Simulation summary

When a two-dimensional structure of HfPtS2Te2 is calculated with rSCAN (remark: doubtful: the gap is so narrow that the bands may be crossed or inverted), the calculated E_gap is 0.1 eV. When Pt substituting for Li (site 1 of 2) in Li2TaNbO6 [R3] (1 in 8) is calculated with PBE, the total spin magnetic moment of the cell is 1 Bohr magnetons and the largest local spin magnetic moment μ_spin is 0.743 Bohr magnetons. When a two-dimensional structure of orthorhombic Ti2N2ClBr [Pmm2, no. 25] (number of layers: 2) is calculated with LDA (remark: doubtful), the CBM depth below vacuum is 5.9 eV. We ran optB86b-vdW on a two-dimensional structure of monoclinic ordered In0.5Ga0.5Se [Cm, no. 8] (number of layers: 2) and found that its E_vac − E_VBM is 5.7 eV. We ran GLLB-SC on an orthorhombic CdHgZnTe3(010) slab [Imm2, no. 44] (thickness t = 4.6 Å) and found that its calculated E_gap is 2.5 eV. When triclinic HfZrW2N4O4 [P1, no. 1] is calculated with LDA (remark: doubtful: it includes the strain energy of another functional's geometry), the energy relative to the composition-weighted average of HfWN2O2 and ZrWN2O2 in their Pc forms is 0.159 meV atom⁻¹. We ran PBE+D3(BJ) on a Cd atom occupying an In lattice site in hexagonal ordered In0.5Ga0.5Te [P-6m2, no. 187] (1 of 8 replaced) (remark: doubtful) and found that its total spin magnetic moment of the cell is 0.325 Bohr magnetons and its largest local spin magnetic moment μ_spin is 0.008 Bohr magnetons. When a NaCl-type MgSe(001) slab (thickness t = 10.9 Å) is calculated with PET-MAD-S 1.6 (machine-learned potential), the γ_surf is 0.4 J/m^2. We ran PET-OMat-S+D3(BJ) (machine-learned potential) on triclinic Zn16Ga2Se3S6Te9 [P1, no. 1] (middle impurity pair) and found that its E(pair) − E(isolated defects) is -0.266 eV. When a neutral Te vacancy (next to 3 Mo) in WMoTe4 [P-6m2] (24-atom cell) is calculated with HSEsol, the calculated maximum gap around the Fermi energy is 0.515 eV and the calculated gap between the highest occupied and lowest unoccupied levels is 0.515 eV. When In3GaN2As2 [Pm] is calculated with PBEsol, the heat of formation is 0.0 eV atom⁻¹. When a cubic CdO(001) slab [Fm-3m, no. 225] (thickness t = 9.4 Å) is calculated with r²SCAN+D3(BJ), the E_vac − E_VBM is 5.0 eV. We ran r²SCAN+D3(BJ) on a neutral vacant K site in rhombohedral KBe2BO3F2 [R32, no. 155] (36-atom host supercell, chemical potentials taken from the elemental phases) (remark: doubtful: it includes the strain energy of another functional's geometry) and found that its E_f is 7.3 eV. When a 2H-Si(10-10) slab (d_slab = 16.7 Å, hydrogen termination) is calculated with PET-OMat-S (machine-learned potential), the γ (relative to bulk and molecular H2) is 0.083 J/m^2. When tetragonal GdNiSi [P4/nmm, no. 129] is calculated with PBEsol, the electronic density of states near the Fermi level (within about 0.2 eV) is 0.813 states/eV per atom, the spin polarization near the Fermi level is 13.33 % and the largest local spin magnetic moment μ_spin is 6.900 Bohr magnetons. We ran PBE on a tetragonal Mn2As(001) slab (thickness t = 19.0 Å) and found that its electron work function is 3.6 eV.